DFT results

## otherwise H-covered Si(001)-2×1, reaction Si2H6(g) → SiH3* + SiH3* (dissociative adsorption; SiH3 goes to the Si atom and SiH3 to the Sn atom) at the two atoms of one dimer (bare Si and bare Sn), 2.36 nm² cell
r2SCAN+rVV10 results
remark: not checked against measurements
adsorption energy before reaction (negative if bound): -0.54 eV
reaction energy (from the separated reactants to the product, at the best site found): -2.14 eV

## bare wurtzite ZnO(10-10) surface, surface Zn atom (bonded to 3 O; 0.3 Å below the surface's top heavy atom; one of 8 alike)
HSE06 ΔSCF on r2SCAN+rVV10 geometries results
remark: its calibration, in a metal, may not carry over
core-level Zn 2p3/2 binding energy (from the vacuum level, calibrated to one measured line): 1027.04 eV

## amorphous Si3N4 surface with 4.3 NH2 nm⁻² and 4.3 NH nm⁻², reaction [C5H7O2]* + Ru(C6H6)(chd) → [C5H7O2]Ru(C6H6)* + chd (Ru(C6H6)(chd) = (benzene)(1,3-cyclohexadiene)ruthenium) at a full inhibitor layer of acetylacetone (enol) (bound by Hacac + NH2* → C5H7O2* + NH3; 3.4 per nm²), less one molecule per cell,, cell footprint 1.16 nm²
optB88-vdW//r2SCAN+rVV10 results
remark: not checked against measurements; from a constrained structure, not a true saddle; its edge-sharing tetrahedra may be unusually reactive; one patch of a glass that a learned potential made; the slab has a lower form; the true top may be higher
transition-state energy (relative to the separated reactants): 1.66 eV
activation barrier (from the adsorbed state): 2.52 eV

## polar orthorhombic (Pca21) HfO2 with Al on 6.25% of the cation sites and compensating vacancies on 1.56% of the O sites, (111) film at -1% biaxial strain, one quasi-random Hf30Al2O63 cell
r2SCAN+rVV10 results
remark: not checked against measurements
mean static permittivity (at fixed strain): 23.0
static permittivity normal to the film (at fixed strain): 24.3
mean optical permittivity: 4.64
static permittivity along the long axis a (at fixed strain): 18.6
static permittivity along b (at fixed strain): 22.7
static permittivity along the polar axis c (at fixed strain): 27.7

## dissociative electron capture by HfCl(OH)3 in the gas phase giving HfCl(OH)2 + OH⁻
PBE0-D3(BJ)//ωB97X-D3(BJ) results
remark: not checked against measurements
thermochemical threshold energy at 0 K: 3.95 eV

## thermal ALD of NiSi on Ni/Si-terminated NiSi(111) from NiCp2, then Si2H6, doses: 10 Pa for 2 s then 100 Pa for 10 s, with 5 s purges
a mean-field microkinetic model on rev-vdW-DF2 (worse than guessing on published processes) results
remark: this model missed its lab check; the model has no sink for the precursor's carbon, so any that stays limits growth; no growth of NiSi, with solid SiC favoured; that may be false, as this functional puts deposition too far uphill
net Ni growth per cycle (200 °C): 0.00 atoms/nm²
net Si growth per cycle (200 °C): 0.00 atoms/nm²
net Ni growth per cycle (300 °C): 0.00 atoms/nm²
net Si growth per cycle (300 °C): 0.00 atoms/nm²
net Ni growth per cycle (400 °C): 0.00 atoms/nm²
net Si growth per cycle (400 °C): 0.00 atoms/nm²

## monoclinic HfO2(-111) hydroxylated to 2.3 bridged and 2.3 terminal OH groups/nm², F atom (bonded to W; F-W 1.86 Å) of intact adsorbed WF6, areal coverage of 0.76 per square nanometer
PBEsol ΔSCF on r2SCAN+rVV10 geometries results
remark: its lab check passed, but had no case like this
core-level F 1s binding energy (from the vacuum level of the adsorbate-free surface, calibrated to one measured line): 689.97 eV

## O-bound tris(dimethylamido)molybdenum fragment from the reaction of Mo(NMe2)4 with surface O-H (byproduct HNMe2) on amorphous Al2O3 having 7.2 OH per nm², H2 adsorbed, 1.11 nm² supercell, gas pressure 10 Pa
transition-state theory on HSE06-D3(BJ)//r2SCAN+rVV10 results
remark: not checked against measurements; a structure isn't fully relaxed; its electronic state is in doubt; one patch of a glass that a learned potential made; the precursor's own reaction is doubtful; the slab has a lower form
log10 of the equilibrium fractional coverage by the intact molecule, ignoring reactions (250 °C): -8.5

## hydroxylated (111) surface of bixbyite In2O3 with 3.4 bridging OH groups per nm², following adsorption of 4.5 HF per nm², simulation cell with a 1.78 nm² cross-section parallel to the surface
r2SCAN+rVV10 results
remark: a rebuilt layer, which a real surface needn't reach
mean Bader charge (added F bonded to 1 In): -0.78 e
mean F-In bond length (added F bonded to 1 In): 2.079 Å

## a-InGaZnO (In:Ga:Zn = 1:1:2), O vacancy holding two H (charge +1; as two H on metals; the missing O was bonded to 1 In and 3 Zn; nearest metals Zn at 1.8 Å, Zn at 2.1 Å, In at 2.1 Å, Zn at 2.6 Å and Zn at 3.5 Å)
DFT (r2SCAN) results
remark: not checked against measurements; a learned potential made the glass; this form is never the stable one in HSE06
standard deviation of the whole ESR pattern from In, Ga and H hyperfine splittings: 30.4 mT
standard deviation of the whole ESR pattern from In, Ga and H hyperfine splittings (without the nucleus that adds most): 9.8 mT
participation ratio of the spin (as a share of a cell of about 160 atoms): 0.080

## Si-doped 180° (010) domain wall (Si on the Hf site) in the polar orthorhombic Pca2_1 phase of Hf0.5Zr0.5O2, opposite sign of tetragonal distortion in the two domains, no polar-layer offset, local Pbca structure, cations layered along [001], defect of charge 0 at fractional coordinates (0, 0, 0) of the paraelectric parent, wall area 53 Å² per defect
r2SCAN+rVV10 results
shortest bond of Si (at its best place at the wall): 1.68 Å
Bader charge of Si (at its best place at the wall): 3.27 e
shortest bond of Si (in its preferred domain): 1.68 Å
Bader charge of Si (in its preferred domain): 3.27 e

## the aqueous equilibrium [Ru(H2O)6]²⁺ + C2H7NO ⇌ [Ru(C2H7NO)(H2O)4]²⁺ + 2 H2O, ligand, in any protonation state: ethanolamine
ωB97M-V/SMD//B3LYP-D4 with no outer waters results
remark: this method missed its lab check; the method's mean absolute error on like measurements is 8.1 log units
log10 of the binding constant at 25 °C: 12.2
standard Gibbs energy of reaction at 25 °C: -69.7 kJ/mol

## short-circuited MoN(0001)/Hf0.5Zr0.5O2(111)/MoN(0001) capacitor with a polar Pca2_1 film and Mo-terminated electrodes, t_FE = 6 cation layers, ordered alloy, MoN (NiAs type) strained to match the FE, single domain, abrupt electrode/FE interfaces, P = 0 for cubic fluorite
LDA on r2SCAN+rVV10 geometries results
remark: the same calculation in r2SCAN+rVV10 missed its lab check; the electrode is strained by up to 5.4%; includes any change in the interface's bonding
change in the electron barrier on polarization switching (pointing away from the electrode minus toward it): 0.24 eV

## zircon-type hafnium silicate, Si-site Y
DD-RSH-CAM results
remark: the carriers may be the host's own; a charge may not be stable; this method missed its lab check
transition level above valence band (+3/+2): 1.20 eV
transition level below conduction band (+3/+2): 7.66 eV

## diamond(100)(2×1) + 7.9 H/nm², adsorbed on the bare symmetric-dimer surface, reaction 1/2 H2(g) → H(surface), simulation cell with a 1.01 nm² cross-section parallel to the surface
r2SCAN+rVV10 results
remark: this method missed its lab check on metals; r2SCAN+rVV10's magnetism here may be an artefact
mean reaction energy (from zero up to this coverage): -2.06 eV
mean reaction energy (from 4.0 per nm² up to this coverage): -2.05 eV

## ZnInGaO4 in R3m, Ge on In's site
DFT (r2SCAN) results
Bader charge of the Ge atom (defect charge +1): 2.47 e

## bare (10-10) face of AlN, surface Al atom (bonded to 3 N, and to F of the adsorbate; 0.1 Å above the adsorbate-free surface's top heavy atom; one of 2 alike) beside reacted NF3 (split into N (on N) and 3 × F (on Al)), areal coverage of 1.08 per square nanometer
HSE06 ΔSCF on r2SCAN+rVV10 geometries results
remark: its lab check passed, but had no case like this; other products may be lower
core-level Al 2p3/2 binding-energy shift (relative to the substrate's own line): 0.68 eV

## O2 as a molecular interstitial in an amorphous Ga2O3 matrix, site bordering a void, geometry at charge 0: spin-triplet O2, both O atoms without metal bonds
DD-PBE0 results
remark: a learned potential made the glass; not checked against measurements, and a related check on crystals missed; one site in one model
effective correlation energy U: 0.40 eV

## cyclo[C(CHC)CHCHCHCHCH]_ads → cyclo[C(CHC)CHCCHCHCH]_ads + H_ads at the ruthenium (10-11) surface
rev-vdW-DF2 results
C-H distance in the transition state (breaking bond): 1.64 Å
magnitude of the transition state's imaginary frequency (rigid slab): 866 cm-1
net Bader charge on the adsorbate in the transition state: -1.21 e
zero-point correction to the forward barrier: -0.21 eV

## gaseous As(vinyl), name: vinylarsenic
binary-encounter-Bethe (BEB) theory on Hartree-Fock orbitals with an ωB97M-V threshold results
remark: not checked against measurements
peak total electron-impact ionization cross section: 8.83 Å²
electron energy at the peak of the ionization cross section: 63 eV

## zinc-blende indium arsenide in F-43m, interstitial Si atom, defect charge +2, carrier-phonon scattering not included
HSE06 (partly with r2SCAN force constants) + T-matrix and Boltzmann transport results
remark: the same calculation in r2SCAN missed its lab check on dopants that give free carriers; the defect's scattering is probably a little low
lattice thermal conductivity at 300 K (1e17 defects/cm³): 27.2 W/(m K)
lattice thermal conductivity at 300 K (1e18 defects/cm³): 27.0 W/(m K)
lattice thermal conductivity at 300 K (1e19 defects/cm³): 25.1 W/(m K)
lattice thermal conductivity at 300 K (1e20 defects/cm³): 17.7 W/(m K)
lattice thermal conductivity at 300 K (1e21 defects/cm³): 9.13 W/(m K)

## SiCl3F* -> SiCl2F* + Cl* on δ-Ni2Si(100) with Ni termination, in the b < a < c setting
harmonic transition-state theory on r2SCAN+rVV10//rev-vdW-DF2 results
remark: the same calculation in rev-vdW-DF2 missed its lab check on barriers
log10 of the forward rate constant in s⁻¹ (200 °C): 8.5
log10 of the forward rate constant in s⁻¹ (300 °C): 9.2
log10 of the forward rate constant in s⁻¹ (400 °C): 9.7
log10 of the backward rate constant in s⁻¹ (300 °C, per site at unit coverages): 0.1
log10 of the reaction probability per collision from the gas (300 °C): 0.0

## hydrolytic cleavage of the silicon–oxygen bond of the SiO2 model compound Si(OSiH3)2(OH)-OSiH3 facilitated by aqueous HF, 3 additional explicit waters, etchant concentration 1 mol/L, associative mechanism, alternative to the lowest-energy path located
LC-ωPBE-D3(BJ)/SMD//B3LYP-D4 results
remark: this method missed its lab check
Gibbs energy barrier at 25 °C (largest rise from the reactants or any minimum reached first): 86.2 kJ/mol

## oxygen vacancy (V_O) in amorphous indium gallium oxide with In:Ga = 1:1, simulation cell of 180 atoms, sample ID 8
DFT (r2SCAN) results
remark: a learned potential made the glass; not checked against measurements
long-range migration barrier from the deepest site (charge +2): 1.66 eV